Calculations on RaAs2O6 (space group C2) with r²SCAN+rVV10 yield an energy of formation of -1.83 eV per atom.

With r²SCAN+rVV10, we obtain for HfTa4As5 (space group R3m) an energy of formation of -0.68 eV per atom.

Calculations on Ga₂Al₄Sb₃As₃ (space group C2) with r²SCAN+rVV10 yield an energy of formation of -0.38 eV per atom.

With r2SCAN, we obtain for W₅Pd₄Se (space group P4/mmm) an energy of formation of 0.04 eV per atom.